With DFT (r2SCAN), we obtain for the (130) surface of NiB in Cmcm (no spin) a WF of 5.32 eV.
Calculations on a (111)-oriented Pt2CuZn surface in P4/mmm with DFT (r2SCAN) yield a WF of 5.08 eV.
With r2SCAN+rVV10, we obtain for a (010)-oriented HfWAs4 surface in Cm a WF of 4.65 eV.
With DFT (r2SCAN), we obtain for a (11-22)-oriented Ta5Ga3 surface in P63/mcm a WF of 4.37 eV.
With DFT (PBE), we obtain for the (010) surface of Pt2In5 in Cmcm a WF of 3.70 eV.
With r2SCAN+rVV10, we obtain for a (100)-oriented Ba2ThC6 surface in C2/c a WF of 3.58 eV.
With DFT (PBE), we obtain for the (011) surface of ReIr in Pmma a WF of 5.00 eV.
Calculations on a (110)-oriented BaPtAl surface in P213 with DFT (r2SCAN) yield a WF of 2.19 eV.